DFT results

Q: What does DFT (PBE) give for ReSnSe4 (P3m1, No. 156) (0.5 GPa)?
A: The net magnetic moment is 0.15 μB per atom.

Task: estimate the DFT (PBEsol) result for Ni6Co3Fe2Mn (Pmm2, No. 25).
Answer: net magnetic moment 1.37 μB per atom

Task: estimate the r2SCAN+D3(BJ)-ATM result for ReW3S5Se3 (P3m1, No. 156).
Answer: net magnetic moment 0.06 μB per atom

Q: What does PBE+U give for CaNiZnF6 (P-31c)?
A: The net magnetic moment is 0.22 μB per atom.